First-principles data

crystal	space group	theory	threshold energy for direct absorption of 1 per micrometer [eV]	theoretical E_onset − Eg [eV]	threshold energy for direct absorption of 10 per micrometer [eV]	α_direct at λ = 589 nm [per μm]	photovoltaic efficiency limit of a 0.5 μm film from direct optical transitions [%]
Ca9O2F14	P-3	r2SCAN shifted to the HSE06 gap	6.35	0.16	7.59	0.00	0.0
LiAc(SO4)2	P-3m1	r2SCAN shifted to the HSE06 gap	8.10	0.75	8.52	0.00	0.0